N at the (10-11)[1-210] symmetric tilt grain boundary in hcp Ru, interstitial, 2.53 solute atoms per nm²; PBEsol + Landauer transport (remark: the same calculation in r2SCAN missed its lab check on pure metals' clean boundaries); solute-induced increase in specific grain boundary resistance 0.179 fΩ m²; RA product 0.463 fΩ m²; average reflection probability R 42.8 %; Landauer conductance per unit area 0.9244 ×10¹⁵ S/m²
Cl at the Σ7 (111) twist grain boundary in fcc Cu, on Cu sites, solute coverage 0.86 atoms/nm²; LAK + Landauer transport (remark: the same calculation in r2SCAN missed its lab check on pure metals' clean boundaries; the solute changed the boundary's structure; may not be converged); solute-induced increase in specific grain boundary resistance 0.072 fΩ m²; RA product 0.177 fΩ m²; average reflection probability R 16.5 %; Landauer conductance per unit area 0.9316 ×10¹⁵ S/m²
B at the (221)[1-10] Σ9 STGB of bcc Mo, interstitial impurity, 1.12 impurity atoms per nm²; LAK + Landauer transport (remark: the same calculation in r2SCAN missed its lab check on pure metals' clean boundaries; may not be converged); solute-induced increase in specific grain boundary resistance 0.091 fΩ m²; RA product 1.03 fΩ m²; average reflection probability R 54.4 %; Landauer conductance per unit area 0.5253 ×10¹⁵ S/m²
Ni substituting for Al at the Σ7 (321)[-111] symmetric tilt grain boundary in CsCl-type NiAl, 3.26 solute atoms per nm²; LAK + Landauer transport (remark: the same calculation in r2SCAN missed its lab check on pure metals' clean boundaries; may not be converged); solute-induced increase in specific grain boundary resistance 0.051 fΩ m²; RA product 0.842 fΩ m²; average reflection probability R 46.7 %; Landauer conductance per unit area 0.5553 ×10¹⁵ S/m²
sulfur on the Al sublattice at the Σ3 (112)[1-10] symmetric tilt grain boundary in RuAl with the CsCl structure, solute coverage 2.29 atoms/nm²; PBEsol + Landauer transport (remark: the same calculation in r2SCAN missed its lab check on pure metals' clean boundaries; may not be converged); solute-induced increase in specific grain boundary resistance 0.149 fΩ m²; RA product 0.771 fΩ m²; average reflection probability R 51.3 %; Landauer conductance per unit area 0.6657 ×10¹⁵ S/m²
W at the Σ5 (210)[001] symmetric tilt grain boundary in fcc Rh, substituting for Rh, 3.1 solute atoms per nm²; r2SCAN + Landauer transport (remark: this method missed its lab check on pure metals' clean boundaries; may not be converged); solute-induced increase in specific grain boundary resistance 0.156 fΩ m²; RA product 0.465 fΩ m²; average reflection probability R 52.3 %; Landauer conductance per unit area 1.124 ×10¹⁵ S/m²
Ag solutes at the symmetric Σ11 (113)[1-10] tilt boundary in fcc Ir, on Ir sites, solute coverage 1.17 atoms/nm²; PBEsol+SOC + Landauer transport (remark: the same calculation in r2SCAN missed its lab check on pure metals' clean boundaries; may not be converged); solute-induced increase in specific grain boundary resistance 0.060 fΩ m²; RA product 0.389 fΩ m²; average reflection probability R 43.0 %; Landauer conductance per unit area 1.106 ×10¹⁵ S/m²